Calculated properties

RbVMnO6 in Imma (+2.25% isotropic strain within the (100) plane) was studied in SevenNet-0 (machine-learned potential), where its volume equals 14.5 Å³ per atom.